Simulation summary

1. Co-site Sn at the Si-terminated CoSi2(111)–BLG coincidence interface, lowest-energy configuration, one solute atom per 1.10 nm² of interface, 3:7 surface-cell coincidence, in-plane rotation of 10.9°, in-plane strains of 0.1% and 0.1% in the graphene: r2SCAN+rVV10 (remark: an idealized interface, with no sites tried inside the graphene) shortest Sn-Si distance from the solute 2.57 Å, shortest Sn-C distance from the solute 3.25 Å, Bader charge of solute Sn 0.15 e, site volume of the Sn solute from Voronoi tessellation 20.1 Å3